Calculated properties

Crystal & Method & Remark & 0 K thermochemical threshold energy [eV] \\
\hline
the gas-phase ion-pair formation e⁻ + ZnMe(NSi2H6) → Zn(NSi2H6)⁻ + CH3⁺ + e⁻ & ωB97M-V//ωB97X-D3(BJ) & not checked against measurements & 10.89 \\
gas-phase ion-pair formation e⁻ + SnMe2(tBu) → SnMe2⁻ + tBu⁺ + e⁻ & PBE0-D3(BJ)//ωB97X-D3(BJ) & not checked against measurements & 7.19 \\